Calculated properties

| formula | symmetry | functional | real part ε1 of the complex permittivity for 633 nm light | imaginary part of the dielectric function at 633 nm |
|---|---|---|---|---|
| D022-MgAl3 | - | DFT-r2SCAN | -47 | 44 |
| Ca2PtCu3Ga4 | No. 115 | DFT-r2SCAN | -16 | 14 |
| Ti2CrB6 | P6/mmm | DFT-r2SCAN | 0.66 | 20 |
| SrLa2Au | No. 99 | DFT-r2SCAN | -9.8 | 17 |